Ag6SbF12 (R-3) by r2SCAN+rVV10 (remark: the magnetic order is undecided) => max. atomic moment 0.11 Bohr magnetons, saturation magnetization 0.04 T, unsigned degree of spin polarisation at EF 91 %
Ce3NpO8 (R-3m) by PBEsol (remark: the magnetic order is undecided) => max. atomic moment 2.25 Bohr magnetons, saturation magnetization 0.22 T, unsigned degree of spin polarisation at EF 94 %, magnetic energy difference ΔE = E_other − EFM (lowest-energy other order) 3 meV per magnetic atom